Simulation summary

Pm-3m PrMg(100) on Fm-3m Au(100)
functional: r2SCAN+rVV10
ideal work of separation (W_sep): 3.73 J/m2
minimum distance across the interface d_min: 2.69 Å
CPD: -2.55 eV

film of Au (001) on SiO₂ (0001) (quartz type)
functional: r2SCAN+rVV10
remark: this method failed a lab check: a work of adhesion's change between two substrates
separation work: 0.34 J/m2
effective work of adhesion min(W_sep, 2γ_metal): 0.34 J/m2
Young's contact angle: 139 degrees
measured: Au on SiO2: work of adhesion = 0.246 J/m² (1373 K, liquid metal, in high vacuum, sessile drop)

Ti₂Pd₃/GaP (110)
functional: DFT (r2SCAN)
interfacial energy γ: 0.43 J/m2

hexagonal ZnO (112̄0) covered by fcc Rh (100)
functional: r2SCAN+rVV10
minimum distance across the interface d_min: 2.13 Å
interface dipole: 0.38 eV